DFT results

Compound & Symmetry & Case & Method & Result \\
\hline
CsIn$_{7}$S$_{9}$ & Pmmn & - & r²SCAN+rVV10 & averaged Cs self-IFC 24 N/m; averaged In self-IFC 137 N/m; averaged S self-IFC 116 N/m \\
AgPd$_{2}$(PO$_{4}$)$_{2}$ & Fddd & at a temperature of 300 K & r2SCAN & frequency below which phonons contribute 50% of κ$_{L}$ 50 cm-1; frequency below which phonons contribute 90% of κ$_{L}$ 162 cm-1 \\
ZrSeS & P3m1 & - & r²SCAN and r²SCAN+rVV10 & ε(0) 33.3 \\
YTiO3 & Cc & - & r²SCAN+U and HSE06 & 11 component of the elastic stiffness tensor in Voigt notation 218 GPa; 12 component of the elastic stiffness tensor in Voigt notation 86.4 GPa; 13 component of the elastic stiffness tensor in Voigt notation 127 GPa; 22 component of the elastic stiffness tensor in Voigt notation 192 GPa; 23 component of the elastic stiffness tensor in Voigt notation 118 GPa; 33 component of the elastic stiffness tensor in Voigt notation 285 GPa \\
Ba$_{2}$AlH$_{7}$ & C2/c & - & r2SCAN & band center of the strongest IR absorption 746 cm-1; highest infrared intensity among the vibrational modes 4630 km/mol; summed IR intensity ΣI_IR 19468 km/mol; ω$_{LO}$,max 1552 cm-1 \\
CdBe$_{4}$Te$_{5}$ & I$\bar{4}$m2 & - & r²SCAN and r²SCAN+rVV10 & n$_{o}$ 2.651; index of refraction for c-polarized light 2.694 \\
Sr$_{2}$CaP$_{2}$ & Cmc2$_{1}$ & conduction electrons & HSE06 with spin–orbit coupling & Seebeck coefficient at 300 K and a carrier concentration of 1e+18 cm⁻³ -401 uV/K; Seebeck coefficient at 300 K and a carrier concentration of 1e+19 cm⁻³ -212 uV/K; Seebeck coefficient at 300 K and a carrier concentration of 1e+20 cm⁻³ -70 uV/K; Seebeck coefficient at 300 K and a carrier concentration of 1e+21 cm⁻³ -46 uV/K \\
La3BeScS7 & P63 & - & r2SCAN & averaged La self-IFC 111 N/m; averaged Be self-IFC 111 N/m; averaged Sc self-IFC 166 N/m; averaged S self-IFC 107 N/m \\